{"formula": "Ta5Cu", "sg": "Cmmm", "xc": "EAM (force field)", "cell volume per atom [A^3/atom]": 17}
{"formula": "AuAg2Sn2Sb", "sg": "R-3m", "xc": "r2SCAN+SOC", "electronic density of states near the Fermi level (within about 0.2 eV) [states/eV per atom]": 0.487}
{"formula": "PbC2Si5", "sg": "Cm", "xc": "r2SCAN", "cell volume per atom [A^3/atom]": 16}
{"formula": "PbIn4P4Se", "sg": "R3m", "case": "on the lattice of CdIn4P4Se", "xc": "PET-OMat-S (machine-learned potential)", "remark": "without LO-TO splitting", "highest-frequency Γ mode without LO–TO splitting [cm^-1]": 319}
{"formula": "Pt2B", "sg": "Pnnm", "xc": "r2SCAN", "cell volume per atom [A^3/atom]": 13}
{"formula": "BeMgCd2Te4", "sg": "P-42m", "case": "+1.6% biaxial strain in the (001) plane, other dimensions held", "xc": "PBEsol", "computed bandgap [eV]": 1.4}
{"formula": "AuNi3", "sg": "Pm-3m", "case": "on the lattice of AuCu3", "xc": "PBEsol", "remark": "without LO-TO splitting", "highest-frequency Γ mode without LO–TO splitting [cm^-1]": 221}
{"formula": "ordered TiMo0.5W0.5Ge2Si2", "sg": "C222", "xc": "HSE03", "cell volume per atom [A^3/atom]": 14}
{"formula": "CoRh2Au", "sg": "I-4m2", "xc": "r2SCAN", "formation energy per atom [eV atom⁻¹]": 0.1}
{"formula": "Sc6SbAs3Se2", "sg": "C2", "xc": "vdW-DF2", "cell volume per atom [A^3/atom]": 23}
{"formula": "ordered Hf0.75Ti0.25RhBi", "sg": "P-43m", "xc": "AM05", "remark": "without LO-TO splitting", "highest-frequency Γ mode without LO–TO splitting [cm^-1]": 212}
{"formula": "CuAlSnSe4", "sg": "I-4", "xc": "PET-OMat-S (machine-learned potential)", "remark": "without LO-TO splitting", "highest-frequency Γ mode without LO–TO splitting [cm^-1]": 334}
{"formula": "ordered In0.5Ga0.5As0.75Sb0.25", "sg": "Amm2", "xc": "r2SCAN", "lowest optical phonon frequency at Γ (imaginary shown as negative) [cm^-1]": 37.56}
{"formula": "Mg2Cd4S3Se3", "sg": "P3m1", "xc": "PBEsol", "formation energy per atom [eV atom⁻¹]": -0.8}
{"formula": "ordered CdSn0.5Ge0.5P2", "sg": "I-4", "xc": "HSE06", "lowest optical phonon frequency at Γ (imaginary shown as negative) [cm^-1]": 64.37}
{"formula": "CoNiCuAl2", "sg": "P3m1", "xc": "vdW-DF-cx", "formation energy per atom [eV atom⁻¹]": -0.3}
{"formula": "Ag5Pb", "sg": "R32", "xc": "SevenNet-0 (machine-learned potential)", "lowest optical phonon frequency at Γ (imaginary shown as negative) [cm^-1]": 38.25}
{"formula": "V2Pd", "sg": "P4/nmm", "xc": "r2SCAN", "basal-plane ρe-ph at 300 K [micro-ohm cm]": 19.39, "ρph(300 K) along c [micro-ohm cm]": 68.19, "electron-phonon coupling constant λ": 0.581, "300 K electron mean free path [nm]": 4.684}
{"formula": "GaSbO4", "sg": "P2_1/c", "xc": "HSE06", "computed bandgap [eV]": 3.1}
{"formula": "CaCo2SiGa", "sg": "I4mm", "case": "on the lattice of CaCo2SiSb", "xc": "HISS", "computed bandgap [eV]": 0.0}
{"formula": "ordered Sr0.25Ca0.75S", "sg": "Cmmm", "xc": "r2SCAN", "computed bandgap [eV]": 2.8}
{"formula": "YGaOSe2", "sg": "P4/nmm", "xc": "HSE06", "lowest optical phonon frequency at Γ (imaginary shown as negative) [cm^-1]": -128.3}
{"formula": "CrAl2ScN", "sg": "P4/mmm", "xc": "PBEsol+DMFT", "largest paramagnetic-state d-shell local moment at long times [μ_B]": 1.403, "instantaneous d-shell moment (maximum over sites) [μ_B]": 2.429, "m*/m_band": 1.879}
{"formula": "ordered AlP0.5As0.5", "sg": "P3m1", "case": "+2.4% biaxial strain in the (0001) plane, other dimensions held", "xc": "PET-OMAD-S (machine-learned potential)", "remark": "without LO-TO splitting", "highest-frequency Γ mode without LO–TO splitting [cm^-1]": 389}